A surface Al atom (bonded to 4 O, and to F of the adsorbate; 1.5 Å below the adsorbate-free surface's top heavy atom) beside reacted ClF3 (split into ClFO (with O from the slab, with no bond to the surface) and 2 × F (on Al)) on amorphous Al2O3 surface with OH at an areal density of 7.2 nm⁻² (surface coverage 0.90 nm⁻²) was studied in HSE06 ΔSCF on r²SCAN+rVV10 geometries (remark: its lab check passed, but had no case like this; one small patch, and a learned potential made the glass; the surface is metastable, as it has a lower form; other products may be lower), where its core-level Al 2p3/2 binding-energy shift (relative to the substrate's own line) equals 0.71 eV.